DFT results

Compound & Space group & System & Functional & Remark & Result \\
\hline
Pb2Sn2CdTe5 & P3m1 & - & r2SCAN & doubtful & effective mass of electrons 0.19 m_e \\
C$_2$H$_6$Zn & #14 & at 2 GPa & rVV10 & without LO-TO splitting & top zone-centre optical mode 3054 cm⁻¹ \\
SrSn$_4$Se$_2$S$_3$ & #71 & - & PBEsol & without LO-TO splitting & top zone-centre optical mode 226 cm⁻¹ \\
Ti3Nb3C4Si2 & P3m1 & - & PBEsol & - & softest optical mode frequency at q = 0 (negative if unstable) 80.27 cm⁻¹; ρ$_{ab}$ (phonon-limited, 300 K) 19.24 micro-ohm cm; ρ$_c$ (phonon-limited, 300 K) 54.52 micro-ohm cm; e-ph coupling constant 0.388; mean free path l$_e$ of conduction electrons at room temperature 7.984 nm \\
Sr$_2$Rh & #225 & - & r2SCAN & - & formation energy per atom -0.12 eV/atom \\
BeMgSn$_2$P$_4$ & #121 & - & PBEsol & - & calculated band gap E$_g$ 0.70 eV \\
Al2B3As3Sb2 & Imm2 & - & LDA & - & density of states within about 0.2 eV of the Fermi energy 0.104 states/eV per atom \\
CaMg$_2$Bi$_2$ & #164 & +0.75% (0001) biaxial strain & r2SCAN & - & elastic strain energy 0.920 meV atom⁻¹; half-trace of the in-plane stress tensor (compression negative) 0.664 GPa \\